Computed values

| Compound | Case | Theory | Remark | Result |
|---|---|---|---|---|
| amorphous In-Ga oxide (In:Ga = 2:1) | O atom (neighbours Ga at 1.85 Å (which has 4 O), In at 2.08 Å (4 O), In at 2.16 Å (6 O)), defect-free, quenched sample 6 | DFT (r2SCAN) | not checked against measurements; a learned potential made the glass | ΔE_B(O 1s, initial state) with respect to the pristine-film O average 0.07 eV |
| a-InGaO (In:Ga = 1:5) | O atom (bonded to 4 Ga; 2.80 Å from the defect) at interstitial H (charge -1; as a hydroxyl; nearest metals Ga at 2.3 Å, Ga at 2.7 Å, Ga at 2.7 Å, Ga at 2.7 Å and In at 2.8 Å) | DFT (r2SCAN) | not checked against measurements; a learned potential made the glass; metals trap two of the electrons, and in HSE06 such forms are almost never as stable as charge +1; includes a lasting rearrangement of the glass; without the cell's charged background, about 0.2 eV higher per unit of positive charge; with the core hole its sign may differ | ΔE_B(O 1s, initial state) with respect to the pristine-film O average 0.29 eV; initial-state chemical shift of the O 1s XPS binding energy from the same atom's defect-free value -0.06 eV |